Calculated properties

Compound  Symmetry  System  Functional  Result
Ga₃CoHf₃  C2/m, no. 12  (100) surface plane, 9.3 Å thin film  BEEF-vdW  density of states within about 0.2 eV of the Fermi level 0.678 states/eV per atom
SnGa₃Cu₄Sr₂  P4̄m2, no. 115  neutral missing Cu atom (site 3 of 3), 30-atom cell, chemical potentials of the pure elements  r²SCAN  defect formation energy 0.5 eV
La2CuZnSi2  P-6m2  (11-20) surface, 6.2 Å film  HSE  work function 3.6 eV
wolframite-type TaScO₄  -  In substituting for Ta, substitution level 1/8  TPSSh  calculated widest gap near the Fermi level 3.569 eV; calculated gap between filled and empty levels 1.322 eV; net spin moment of the cell 2 μB; largest spin moment on one atom 0.670 μB